First-principles data

At the r2SCAN+SOC + Boltzmann transport with a constant mean free path level, tetragonal LaPd2Sb2 in P4/nmm (r2SCAN structure) (remark: the same calculation in r2SCAN missed its lab check) shows an apparent Hall density at T = 295 K based on the magnitude of the average RH of 2.48 ×10²² cm⁻³ and a μH/λ at 295 K (mean free path λ in nm) of 1.15 cm²/Vs.

At the HSE06 + Boltzmann transport with a constant mean free path level, orthorhombic SrIrIn4 in Pmma (r2SCAN structure, axes b < c < a) (remark: the same calculation in r2SCAN missed its lab check) shows an apparent Hall density at T = 295 K based on the magnitude of the average RH of 0.818 ×10²² cm⁻³ and a μH/λ at 295 K (mean free path λ in nm) of 2.52 cm²/Vs.